First-principles data

monoclinic C12H16HgN2S8 (space group C2/m) / rVV10 (remark: doubtful) / hole mass (harmonic mean over directions): 2.296 m_e
monoclinic MgSnP2O8 (space group C2/m) / MS-B86bl (remark: doubtful) / hole mass (harmonic mean over directions): 2.049 m_e
tetragonal Al7N2P5 (space group I-4m2) / SG4 / hole mass (harmonic mean over directions): 0.372 m_e
trigonal magnesium zinc selenide (MgZnSe2) (space group P3m1), +4.5% uniaxial strain along [0001], other dimensions held / vdW-DF-C09 / hole mass (harmonic mean over directions): 0.376 m_e
tetragonal calcium titanium niobium oxide (CaTiNb2O8) (space group I-4m2) / r²SCAN / hole mass (harmonic mean over directions): 1.512 m_e / median energy of the optical transitions: 6.714 eV
triclinic C26H10F2N4S2 (space group P-1) / LAK (remark: doubtful) / hole mass (harmonic mean over directions): 2.110 m_e
trigonal lead beryllium zinc sulfide (PbBeZn2S4) (space group P3m1), on the lattice of PbBeZn2Se4 / GLLB-SC / hole mass (harmonic mean over directions): 0.587 m_e
orthorhombic ScGeNO2 (space group I212121) / r²SCAN / hole mass (harmonic mean over directions): 1.329 m_e
monoclinic C6H14O5 (space group C2), at 3 GPa / mBEEF / hole mass (harmonic mean over directions): 2.072 m_e
Lu2Zr2S7 (space group Fd-3m) / r²SCAN (remark: doubtful) / hole mass (harmonic mean over directions): 0.502 m_e
BaTaNO2 (space group Imma) / GGA-PBEsol / hole mass (harmonic mean over directions): 0.249 m_e
monoclinic LuTaN2O (space group P21/c) / r²SCAN / hole mass (harmonic mean over directions): 1.382 m_e
zinc-blende cadmium sulphide, +1% uniaxial strain along [110] / mBJ / hole mass (harmonic mean over directions): 0.541 m_e; vs measured: unstrained CdS (wurtzite, zincblende): hole mass = 0.8 m_e (300 K)
scheelite-type zirconium germanate, -1.5% biaxial strain in the (001) plane / GGA-PBEsol (remark: doubtful) / hole mass (harmonic mean over directions): 1.445 m_e
monoclinic barium lead oxide (BaPb5O6) (space group C2/m) / GGA-PBEsol (remark: doubtful) / hole mass (harmonic mean over directions): 0.637 m_e
orthorhombic beryllium cadmium zinc selenide (BeCdZnSe3) (space group Imm2) / GGA-PBEsol / hole mass (harmonic mean over directions): 0.264 m_e / shear modulus (Hill average): 26.20 GPa / Young's modulus (Hill average): 69.19 GPa / Poisson's ratio (Hill average): 0.320 / longitudinal speed of sound in a polycrystal: 4.333 km/s
scheelite strontium tungstate, +1.5% uniaxial strain along [110] / GGA-PBEsol (remark: doubtful) / hole mass (harmonic mean over directions): 2.354 m_e
orthorhombic Br (bromine) (space group Cmce), at 4 GPa / LDA (remark: doubtful) / hole mass (harmonic mean over directions): 0.212 m_e
C4OS5 (space group Pc), at 2 GPa / rVV10 / hole mass (harmonic mean over directions): 1.675 m_e
triclinic CaGaAlSe3Te (space group P1) / N12 / hole mass (harmonic mean over directions): 0.774 m_e
AuHg2AlS4 (space group I-42m) / r²SCAN (remark: doubtful: the gap is so narrow that the bands may be inverted) / hole mass (harmonic mean over directions): 0.981 m_e
monoclinic H6InGaN2F6 (space group Cm), +2% biaxial strain in the (001) plane / LDA (remark: doubtful) / hole mass (harmonic mean over directions): 4.517 m_e
baddeleyite-type TaNO, at 10 GPa / r²SCAN+SOC (remark: doubtful) / hole mass (harmonic mean over directions): 1.246 m_e
Sc3Al2Ga2N7 (space group R3m) / GGA-PBEsol / hole mass (harmonic mean over directions): 0.664 m_e